First-principles data

monoclinic ScGa2Zr3N6 (space group C2/m, no. 12) | MACE-MPA-0 (machine-learned potential) | G_H 106.0 GPa | polycrystalline Young's modulus (Hill) 271.2 GPa | max. Γ phonon freq. (computed cell) 495.9 cm⁻¹ | energy relative to the composition-weighted average of ScZrN2 and GaZrN2 in their P4/mmm forms 7.399 meV atom⁻¹ | Poisson's ratio (Voigt–Reuss–Hill average) 0.279 | polycrystalline longitudinal sound velocity 7.291 km/s
Y2Cl2IBr3 (space group P1) | PET-OMat-S+D3(BJ) (machine-learned potential) | G_H 5.03 GPa | polycrystalline Young's modulus (Hill) 12.97 GPa | max. Γ phonon freq. (computed cell) 255.0 cm⁻¹ | energy relative to the composition-weighted average of YClBr2 and YClI2 in their C2/m forms 2.630 meV atom⁻¹ | Poisson's ratio (Voigt–Reuss–Hill average) 0.288
rhombohedral Mg2Zn3S4Se (space group R3m, no. 160) | PET-OMAD-S (machine-learned potential) | G_H 23.46 GPa | polycrystalline Young's modulus (Hill) 62.72 GPa | elastic stiffness c11 103.5 GPa | elastic stiffness c12 47.38 GPa | elastic stiffness c13 40.31 GPa | elastic stiffness c33 112.7 GPa
Ga2TeSe (space group P-6m2) | optPBE-vdW | G_H 14.64 GPa | polycrystalline Young's modulus (Hill) 36.38 GPa | elastic stiffness c11 71.42 GPa | elastic stiffness c12 17.45 GPa | elastic stiffness c13 9.15 GPa | elastic stiffness c33 25.57 GPa
tetragonal ScZrO (space group P4/nmm, no. 129) | SevenNet-0 (machine-learned potential) | G_H 31.37 GPa | polycrystalline Young's modulus (Hill) 86.99 GPa | elastic stiffness c11 154.3 GPa | elastic stiffness c12 118.3 GPa | elastic stiffness c13 117.4 GPa | elastic stiffness c33 138.2 GPa
monoclinic In5P3AsSb (space group Cm, no. 8) | PET-MAD-S 1.6 (machine-learned potential) | G_H 27.10 GPa | polycrystalline Young's modulus (Hill) 70.30 GPa | Poisson's ratio (Voigt–Reuss–Hill average) 0.297 | Vickers hardness (empirical model) 4.092 GPa | polycrystalline longitudinal sound velocity 4.273 km/s | aggregate shear-wave velocity V_S 2.295 km/s
rhombohedral Sn9C (space group R3m, no. 160) | SevenNet-l3i5 (machine-learned potential) | G_H 10.74 GPa | polycrystalline Young's modulus (Hill) 29.89 GPa | elastic stiffness c11 57.19 GPa | elastic stiffness c12 37.83 GPa | elastic stiffness c13 36.93 GPa | elastic stiffness c33 78.80 GPa
monoclinic SnHfSi2O8 (space group C2/m, no. 12) | PET-OMAD-S (machine-learned potential) | G_H 130.2 GPa | polycrystalline Young's modulus (Hill) 331.6 GPa | Poisson's ratio (Voigt–Reuss–Hill average) 0.273 | polycrystalline longitudinal sound velocity 7.921 km/s | aggregate shear-wave velocity V_S 4.425 km/s | Debye temperature derived from elastic moduli 680.4 K
Cu (space group R-3m) | PET-OMAD-S (machine-learned potential) | G_H 52.98 GPa | polycrystalline Young's modulus (Hill) 142.4 GPa | E − E_fcc 4.83 meV atom⁻¹ | Poisson's ratio (Voigt–Reuss–Hill average) 0.344 | polycrystalline longitudinal sound velocity 4.889 km/s | aggregate shear-wave velocity V_S 2.385 km/s [measured: Cu (Fm-3m): shear modulus 46 GPa (99.90% pure), longitudinal speed of sound 4.62 km/s (ultrasonic), transverse speed of sound 2.25 km/s (torsion wave in bar); Cu (fcc, Fm-3m): Young's modulus 129.8 GPa, Poisson's ratio 0.34 (293 K)]
tetragonal SrGaSi (space group I4_1md, no. 109) | PET-MAD-S 1.6 (machine-learned potential) | G_H 36.36 GPa | polycrystalline Young's modulus (Hill) 88.85 GPa | elastic stiffness c11 74.01 GPa | elastic stiffness c12 43.63 GPa | elastic stiffness c13 24.38 GPa | elastic stiffness c33 159.2 GPa
tetragonal HgCd3Te4 (space group I-42m, no. 121) | DFT (PBEsol) | G_H 14.07 GPa | polycrystalline Young's modulus (Hill) 37.94 GPa | elastic stiffness c11 52.95 GPa | elastic stiffness c12 36.05 GPa | elastic stiffness c13 36.05 GPa
cubic HfS2 (space group Fd-3m, no. 227) | r2SCAN meta-GGA | G_H 33.80 GPa | polycrystalline Young's modulus (Hill) 82.58 GPa | elastic stiffness c11 81.44 GPa | elastic stiffness c12 33.43 GPa | elastic stiffness c44 42.52 GPa | max. Γ phonon freq. (computed cell) 338.1 cm⁻¹
monoclinic CdMgSSe (space group Cm, no. 8) | PET-OMat-S (machine-learned potential) | G_H 16.47 GPa | polycrystalline Young's modulus (Hill) 44.39 GPa | Poisson's ratio (Voigt–Reuss–Hill average) 0.347 | polycrystalline longitudinal sound velocity 4.252 km/s | aggregate shear-wave velocity V_S 2.056 km/s | Debye temperature derived from elastic moduli 231.1 K
rhombohedral Ga7P2N4Sb (space group R3m, no. 160) | MACE-MPA-0 (machine-learned potential) | G_H 19.40 GPa | polycrystalline Young's modulus (Hill) 51.19 GPa | elastic stiffness c11 100.9 GPa | elastic stiffness c12 32.04 GPa | elastic stiffness c13 17.25 GPa | elastic stiffness c33 91.58 GPa
monoclinic Pb4SnS5 (space group C2/m, no. 12) | PET-MAD-S 1.6 (machine-learned potential) | G_H 27.18 GPa | polycrystalline Young's modulus (Hill) 70.17 GPa | Poisson's ratio (Voigt–Reuss–Hill average) 0.291 | polycrystalline longitudinal sound velocity 3.635 km/s | aggregate shear-wave velocity V_S 1.975 km/s | Debye temperature derived from elastic moduli 220.3 K
Nb4B2SnAs (space group P-6m2) | SevenNet-l3i5 (machine-learned potential) | G_H 55.30 GPa | polycrystalline Young's modulus (Hill) 146.7 GPa | elastic stiffness c11 190.1 GPa | elastic stiffness c12 92.70 GPa | elastic stiffness c13 121.8 GPa | elastic stiffness c33 232.8 GPa
orthorhombic InGaAl2Sb4 (space group Amm2, no. 38) | DFT (PBEsol) | G_H 26.79 GPa | polycrystalline Young's modulus (Hill) 68.21 GPa | Poisson's ratio (Voigt–Reuss–Hill average) 0.273 | Vickers hardness (empirical model) 4.045 GPa | polycrystalline longitudinal sound velocity 4.155 km/s | aggregate shear-wave velocity V_S 2.322 km/s
tetragonal Au4Zn2Al (space group I4/mmm, no. 139) | MACE-MPA-0 (machine-learned potential) | G_H 13.75 GPa | polycrystalline Young's modulus (Hill) 39.60 GPa | elastic stiffness c11 110.4 GPa | elastic stiffness c12 110.0 GPa | elastic stiffness c13 109.1 GPa | elastic stiffness c33 121.6 GPa
cubic RbKNaBi (space group F-43m, no. 216) | DFT-LDA | G_H 9.76 GPa | polycrystalline Young's modulus (Hill) 24.94 GPa | elastic stiffness c11 28.98 GPa | elastic stiffness c12 13.49 GPa | elastic stiffness c44 11.39 GPa
Pb2AlNbO6 (space group P4/mmm) | MACE-MPA-0 (machine-learned potential) | G_H 91.25 GPa | polycrystalline Young's modulus (Hill) 231.4 GPa | elastic stiffness c11 293.7 GPa | elastic stiffness c12 104.6 GPa | elastic stiffness c13 113.7 GPa | elastic stiffness c33 247.8 GPa
monoclinic CsVSe2 (space group C2/c, no. 15) | PET-OMat-S (machine-learned potential) | G_H 6.40 GPa | polycrystalline Young's modulus (Hill) 16.77 GPa | Poisson's ratio (Voigt–Reuss–Hill average) 0.311 | polycrystalline longitudinal sound velocity 2.400 km/s | aggregate shear-wave velocity V_S 1.257 km/s | Debye temperature derived from elastic moduli 127.9 K
monoclinic Al2PAs (space group P2_1/m, no. 11) | DFT-LDA | G_H 39.71 GPa | polycrystalline Young's modulus (Hill) 101.1 GPa | Poisson's ratio (Voigt–Reuss–Hill average) 0.273 | Vickers hardness (empirical model) 5.996 GPa | polycrystalline longitudinal sound velocity 6.471 km/s
rhombohedral ZnCN2 (space group R-3m, no. 166) | DFT (PBEsol) | G_H 32.45 GPa | polycrystalline Young's modulus (Hill) 89.54 GPa | elastic stiffness c11 157.8 GPa | elastic stiffness c12 70.89 GPa | elastic stiffness c13 86.83 GPa
tetragonal Mg3Sc4Ru (space group P4/mmm, no. 123) | SevenNet-0 (machine-learned potential) (remark: doubtful: it relaxed to a cell whose proportions differ from the given one's by over 8%) | G_H 17.13 GPa | polycrystalline Young's modulus (Hill) 47.21 GPa | elastic stiffness c11 99.83 GPa | elastic stiffness c12 55.24 GPa | elastic stiffness c13 58.20 GPa | elastic stiffness c33 62.57 GPa
CaAuAs (space group P63mc) | DFT (PBEsol) | G_H 33.16 GPa | polycrystalline Young's modulus (Hill) 84.88 GPa | elastic stiffness c11 160.7 GPa | elastic stiffness c12 88.20 GPa | elastic stiffness c13 28.50 GPa | elastic stiffness c33 62.53 GPa
rhombohedral HgZn4S2Te3 (space group R3m, no. 160) | Stillinger-Weber (force field) | G_H 27.94 GPa | polycrystalline Young's modulus (Hill) 75.08 GPa | elastic stiffness c11 134.4 GPa | elastic stiffness c12 69.58 GPa | elastic stiffness c13 53.26 GPa | elastic stiffness c33 108.0 GPa
trigonal RbPtO6Br (space group P312, no. 149) | SevenNet-0 (machine-learned potential) | G_H 21.93 GPa | polycrystalline Young's modulus (Hill) 57.75 GPa | elastic stiffness c11 123.1 GPa | elastic stiffness c12 63.24 GPa | elastic stiffness c13 21.96 GPa | elastic stiffness c33 60.74 GPa
rhombohedral Sc5InAlN7 (space group R3m, no. 160) | PET-OMat-S+D3(BJ) (machine-learned potential) | G_H 132.7 GPa | polycrystalline Young's modulus (Hill) 327.1 GPa | elastic stiffness c11 397.3 GPa | elastic stiffness c12 116.2 GPa | elastic stiffness c13 98.71 GPa | elastic stiffness c33 411.7 GPa
cubic NaAgSe (space group F-43m, no. 216) | PET-OMAD-S+D3(BJ) (machine-learned potential) | G_H 19.18 GPa | polycrystalline Young's modulus (Hill) 51.20 GPa | elastic stiffness c11 72.87 GPa | elastic stiffness c12 40.91 GPa | elastic stiffness c44 21.67 GPa | Poisson's ratio (Voigt–Reuss–Hill average) 0.335
tetragonal SrCu2O2 (space group I4_1/amd, no. 141) | PET-OMAD-S (machine-learned potential) | G_H 23.68 GPa | polycrystalline Young's modulus (Hill) 64.46 GPa | elastic stiffness c11 103.9 GPa | elastic stiffness c12 34.38 GPa | elastic stiffness c13 73.31 GPa | elastic stiffness c33 203.1 GPa
monoclinic TaNb2Os3Rh6 (space group C2/m, no. 12) | PET-OMAD-S (machine-learned potential) | G_H 159.1 GPa | polycrystalline Young's modulus (Hill) 400.3 GPa | max. Γ phonon freq. (computed cell) 224.6 cm⁻¹ | energy relative to the composition-weighted average of TaOsRh2 and NbOsRh2 in their P4/mmm forms 0.215 meV atom⁻¹ | Poisson's ratio (Voigt–Reuss–Hill average) 0.258 | polycrystalline longitudinal sound velocity 5.701 km/s
Ca2Pd3 (space group Immm) | PET-OMat-S (machine-learned potential) | G_H 23.55 GPa | polycrystalline Young's modulus (Hill) 63.57 GPa | Poisson's ratio (Voigt–Reuss–Hill average) 0.349 | polycrystalline longitudinal sound velocity 4.068 km/s | aggregate shear-wave velocity V_S 1.957 km/s | Debye temperature derived from elastic moduli 235.3 K